Simulation summary

Task: estimate the DFT (PBEsol) result for an atomically thin sheet of HfVS4 (+1.6% in-plane uniaxial strain perpendicular to the shortest lattice vector, other dimensions fixed).
Answer: density of states N(E) averaged over approximately EF ± 0.2 eV 0.458 states/eV per atom, spin polarisation near the Fermi level 83.50 %, maximum atom-resolved spin moment 0.991 μB, elastic strain energy 1.792 meV atom⁻¹ and 2D uniaxial stress σ (positive in tension) 1.188 N/m